| compound | space group | functional | result |
|---|---|---|---|
| Ga3Hg3SbAs2Te3 | Cm | MACE-MPA-0 (machine-learned potential) | transverse acoustic velocity vT in polycrystalline form 1.617 km/s; θD from the mean sound velocity 171.5 K |
| In2CuAgNi2 | P3m1 | DFT-r2SCAN | cell volume per atom 15 Å^3/atom |